Calculated properties

When the reaction H* + H* → H2(g) (recombinative desorption) at two bonded surface atoms (Al-H and Sb-H) on otherwise clean (110)-oriented AlSb surface (periodic surface cell, 1.61 nm²) is calculated with transition-state theory on RPBE//r2SCAN+rVV10 (remark: r2SCAN+rVV10 missed its lab check on barriers), the common logarithm of the reaction rate constant over the barrier (s⁻¹) at T = 400 °C is 6.6, the common logarithm of the reaction rate constant over the barrier (s⁻¹) at T = 550 °C is 7.8 and the common logarithm of the reaction rate constant over the barrier (s⁻¹) at T = 700 °C is 8.6.
We ran transition-state theory on HSE06-D3(BJ)//r2SCAN+rVV10 with a ωB97M-V cluster correction on the etch step (*Ge)2(*GeH)Ge(NH2) + HCl(g) → (*Ge)2GeCl(NH2) + *GeH2 (HCl breaking the Ge-Ge dimer bond) on (2×1) Ge(100) with one hydrogen atom chemisorbed on each atom of the surface dimers (supercell cross-section 1.28 nm²) (remark: r2SCAN+rVV10 missed its lab check on barriers; a higher saddle may lie on the way; a proton is already shared or passed in the adsorbed state) and found that its decadic logarithm of the barrier-crossing rate constant in s⁻¹ from the adsorbed state at 25 °C is -17.5, its decadic logarithm of the barrier-crossing rate constant in s⁻¹ from the adsorbed state at 250 °C is -4.2 and its decadic logarithm of the barrier-crossing rate constant in s⁻¹ from the adsorbed state at 600 °C is 2.9.
We ran transition-state theory on HSE06-D3(BJ)//r2SCAN+rVV10 with a ωB97M-V cluster correction on the etch step (*Si)2(*SiH)Si(NH2) + HF(g) + H2O(g) → (*Si)(*SiH)SiF(NH2) + *SiH + H2O(g) (HF breaking the Si-Si back bond, with H2O as the proton's relay) on Si(100)-(2×1), with one NH2 and one H on each dimer, and every NH2 on the same side of the row (1.18 nm² cell) (remark: r2SCAN+rVV10 missed its lab check on barriers) and found that its decadic logarithm of the barrier-crossing rate constant in s⁻¹ from the adsorbed state at 25 °C is -23.9, its decadic logarithm of the barrier-crossing rate constant in s⁻¹ from the adsorbed state at 250 °C is -8.1 and its decadic logarithm of the barrier-crossing rate constant in s⁻¹ from the adsorbed state at 600 °C is 0.4.
When the reaction O-VO(OiPr)2* → O-VO(OH)(OiPr)* + MeCH=CH2 (alkene elimination; following O-H* + VO(OiPr)3 → O-VO(OiPr)2* + iPrOH; the grafted V is bonded to one O of the surface) on α-cristobalite SiO2(101) with 4.9 single silanols per nm² (1.63 nm² cell) is calculated with transition-state theory on rev-vdW-DF2//r2SCAN+rVV10 (remark: not checked against measurements), the common logarithm of the reaction rate constant over the barrier (s⁻¹) at T = 100 °C is -8.2, the common logarithm of the reaction rate constant over the barrier (s⁻¹) at T = 200 °C is -3.6, the common logarithm of the reaction rate constant over the barrier (s⁻¹) at T = 300 °C is -0.5 and the common logarithm of the reaction rate constant over the barrier (s⁻¹) at T = 400 °C is 1.6.